First-principles data

formula	space group	method	density of states within about 0.2 eV of the Fermi level [states/eV per atom]
Ga$_{4}$Ag$_{3}$PdBa$_{2}$	P$\bar{4}$m2	WC	0.584